wurtzite ZnO, Cu_Zn–F_O center, charge +1, spin 1/2, about Cs symmetry, nucleus: Zn with 4 O at 1.96 to 2.01 Å, 3.15 Å from the atom with the most spin, mean of 2 alike by DD-PBE0 on HSE06 geometries -> quadrupole coupling eQVzz/h of ⁶⁷Zn 7.67 MHz, net spin on the atom (in its Voronoi cell) 0.004 electrons
InGaZnO4 (P2/m), Sn on Ga's site next to a vacancy of Ga, Ga and Zn ordered in rows, charge -1, spin 1/2, about C1 symmetry, nucleus: Zn with 4 O at 1.96 to 1.99 Å, 1.99 Å from the atom with the most spin by r²SCAN on HSE06 geometries (remark: this charge is never the stable one) -> quadrupole coupling eQVzz/h of ⁶⁷Zn 9.90 MHz, net spin on the atom (in its Voronoi cell) 0.011 electrons